1. VK₃Cl₅ (P6₃/mcm): r²SCAN+rVV10 crystallographic density Dx 2.56 g/cm3, energy relative to competing phases 54 meV atom⁻¹, energy of cohesion 3.66 eV atom⁻¹
2. UO₂F₂ (R3̄m): r2SCAN crystallographic density Dx 6.15 g/cm3, energy relative to competing phases -109 meV atom⁻¹, energy of cohesion 6.05 eV atom⁻¹; vs observed: density = 6.37 g/cm³ (calculated from X-ray cell, X-ray diffraction)
3. AlMgLiH₆ (P2): r2SCAN crystallographic density Dx 1.32 g/cm3, energy of cohesion 2.57 eV atom⁻¹
4. Ta₅C₃Sb (P3̄m1): r²SCAN+rVV10 crystallographic density Dx 13.40 g/cm3, energy relative to competing phases 40 meV atom⁻¹, energy of cohesion 8.12 eV atom⁻¹, density of states at the Fermi energy 0.34 per eV per atom
5. ReAg₂O₄ (P3m1): r2SCAN crystallographic density Dx 6.06 g/cm3, energy relative to competing phases 93 meV atom⁻¹, energy of cohesion 4.64 eV atom⁻¹
6. WSi₂N₄ (P6₃/mmc): PBE crystallographic density Dx 6.11 g/cm3, energy relative to competing phases -50 meV atom⁻¹, energy of cohesion 6.42 eV atom⁻¹
7. Al₂Ni₃Ca (P6/mmm): r2SCAN crystallographic density Dx 5.01 g/cm3, energy relative to competing phases 11 meV atom⁻¹, energy of cohesion 4.35 eV atom⁻¹, density of states at the Fermi energy 0.41 per eV per atom
8. Pd₂As (P6₃/mmc): r2SCAN crystallographic density Dx 10.24 g/cm3, energy relative to competing phases 151 meV atom⁻¹, energy of cohesion 3.91 eV atom⁻¹, density of states at the Fermi energy 0.55 per eV per atom; vs observed: Pd2As (palladoarsenide, P2/m): density = 10.42 g/cm³ (calculated from X-ray cell)
9. SnNaN (P6₃mc): optB86b-vdW crystallographic density Dx 4.86 g/cm3, energy relative to competing phases 16 meV atom⁻¹
10. VGaO₄ (I4₁md): r²SCAN+rVV10 crystallographic density Dx 5.24 g/cm3, energy relative to competing phases 85 meV atom⁻¹, energy of cohesion 5.52 eV atom⁻¹
11. Sn₃Br₂Cl₄ (Amm2): optB86b-vdW crystallographic density Dx 4.54 g/cm3, energy relative to competing phases 23 meV atom⁻¹
12. SrB2O4 (C2/c): r2SCAN crystallographic density Dx 3.35 g/cm3, energy of cohesion 6.56 eV atom⁻¹